Pca2₁ ZrO2 with Ga on 3.12% and V on 3.12% of the cation sites (stress-free, one quasi-random Zr30GaVO64 cell) was studied in r2SCAN+rVV10, where its mean Z* of Ga equals 3.66 e, its mean Z* of Zr equals 5.39 e, its mean Z* of V equals 5.69 e and its mean Z* of O equals -2.67 e.